Simulation summary

α-cristobalite SiO₂(101) slab terminated by single silanols at a coverage of 4.9 nm⁻², RuO4 adsorbed, 1.63 nm² cell | ωB97M-V//r2SCAN+rVV10 (remark: not checked against measurements) | molecular adsorption energy (negative if bound): -0.42 eV